Calculated properties

When a C atom (bonded to H and 2 C) of intact adsorbed benzene on bare NiSi(010), in the setting Pnma, whose b is the shortest axis (coverage 0.89 per nm²) is calculated with r2SCAN ΔSCF on r2SCAN+rVV10 geometries (remark: its lab check passed, but had no case like this; the thin slab distorts; the surface is metastable, as it has a lower form), the C 1s binding energy (referenced to the Fermi level, calibrated to one measured line) is 284.08 eV.
We ran a collision-limit estimate on ωB97M(2)//PBE0-D3(BJ) on the gas-phase reaction CuI2 → CuI + I (remark: not checked against measurements; spin-orbit coupling is treated only roughly) and found that its log10 of the upper limit to the high-pressure-limit rate constant (s⁻¹) at 200 °C is -1.9, its log10 of the upper limit to the high-pressure-limit rate constant (s⁻¹) at 300 °C is 1.2 and its log10 of the upper limit to the high-pressure-limit rate constant (s⁻¹) at 400 °C is 3.5.
When Rh(acac)(CO) adsorbed on Rh(211) (acac: acetylacetonate) is calculated with rev-vdW-DF2, the net charge of the adsorbed species by Bader analysis is -0.50 e, the work function shift on adsorption at 1 adsorbate per 1.78 nm² is -0.12 eV and the largest harmonic frequency of the adsorbed species is 3047 cm⁻¹.
When the reaction Hf(OtBu)4 → Hf(OtBu)3* + OtBu* (Hf(OtBu)4 = tetrakis(tert-butoxo)hafnium) at a full inhibitor layer of butanal (bound by butanal → C4H7O* + ½ H2; 3.8 per nm²) on clean Ru(0001) (1.57 nm² slab cell, gas phase at 10 Pa) is calculated with transition-state theory on rev-vdW-DF2//r2SCAN+rVV10 (remark: not checked against measurements; the inhibitors move aside, over an unknown barrier; the product can fall back, so it assumes a further step that takes 1 s; with estimated vibrations), the log10 of the net turnover frequency in s⁻¹ at 150 °C, neglecting competing reactions is -35.2, the log10 of the net turnover frequency in s⁻¹ at 250 °C, neglecting competing reactions is -29.5 and the log10 of the net turnover frequency in s⁻¹ at 350 °C, neglecting competing reactions is -26.2.
When a regular Si-O bond near the interface of monoclinic HfO2(001) on amorphous SiO2 (0.6 Å into the amorphous SiO2 from interface 1, total charge 0, reaction: Si-O + H2O → Si-OH + H-O) is calculated with RPBE + transition-state theory with a kT/h prefactor (remark: one path at one site in one model; the bonds that change differ from those named; not checked against measurements), the log10 of the zero-point-energy-corrected forward reaction frequency in Hz (s⁻¹) at 125 °C is -6.0, the log10 of the zero-point-energy-corrected forward reaction frequency in Hz (s⁻¹) at 400 °C is 2.0, the log10(k_rev/s⁻¹) with zero-point energy correction at 125 °C is -5.7 and the log10(k_rev/s⁻¹) with zero-point energy correction at 400 °C is 2.1.
We ran PBEsol + Landauer transport on Ti at the Σ5 (310)[001] symmetric tilt grain boundary in fcc Cu (substituting for Cu, 4.95 solute atoms per nm²) (remark: the same calculation in r2SCAN missed its lab check on pure metals' clean boundaries; may not be converged) and found that its RA_doped − RA_clean is 0.421 fΩ m², its ASR (area-specific resistance) is 0.573 fΩ m², its average electron reflection coefficient is 39.7 % and its conductance per area from the Landauer formula is 0.6926 ×10¹⁵ S/m².
When the reaction TiBr4* + AlI3* → AlBrI3* + TiBr3* on Al-terminated Al3Ti(110) is calculated with rev-vdW-DF2 (remark: this method puts whole depositions too far uphill; the program warned about an electronic state), the ΔE_rxn (species adsorbed separately) is 1.12 eV.
We ran r2SCAN+rVV10//rev-vdW-DF2 on the surface reaction CH₃NH₂_ads → CH₃_ads + NH₂_ads at the Al/Sc-terminated (111) surface of Al₃Sc (remark: the same calculation in rev-vdW-DF2 missed its lab check) and found that its intrinsic activation energy of the surface step, from the adsorbed reactant is 1.94 eV and its apparent activation energy relative to the gas-phase reactant is 0.70 eV.
We ran r2SCAN-D4//ωB97X-D3(BJ) on dissociative electron capture by gaseous IrO₂F to give IrOF + O⁻ (remark: not checked against measurements) and found that its thermodynamic threshold energy at 0 K is 3.28 eV.
When a surface Ni atom (bonded to 6 Al and 4 Ni, and to C of the adsorbate; 0.1 Å below the adsorbate-free surface's top heavy atom) beside intact adsorbed COS on bare NiAl(110) (coverage 1.08 per nm²) is calculated with PBEsol ΔSCF on r2SCAN+rVV10 geometries (remark: its lab check passed, but had no case like this; at best metastable, as a reacted form is lower), the Ni 2p3/2 binding energy (referenced to the Fermi level, calibrated to one measured line) is 853.03 eV and the nickel 2p3/2 core-electron binding energy shift (ΔCEBE) from the same level in the substrate is 0.16 eV.
When a surface O atom (bonded to In, and to C and Al of the adsorbate; 0.7 Å above the adsorbate-free surface's top heavy atom) beside reacted AlMe2Cl (split into CH3AlCl (on O) and CH3 (on O)) on bare amorphous InGaZnO4 (coverage 0.86 per nm²) is calculated with r2SCAN+rVV10 (remark: one small patch, and a learned potential made the glass; other products may be lower), the length of the O–In bond is 2.16 Å, the bond length between surface O and adsorbate C is 1.43 Å and the bond length between surface O and adsorbate Al is 1.82 Å.
We ran optB88-vdW//rev-vdW-DF2 on adsorbed cyclo-C(CHCH₂)CHCHCHCHCH on the (110) surface of molybdenum (remark: the same calculation in rev-vdW-DF2 missed its lab check) and found that its adsorption energy E_ads (negative = bound) is -3.74 eV and its formation energy relative to CH₄(g) and H₂(g) is 5.04 eV.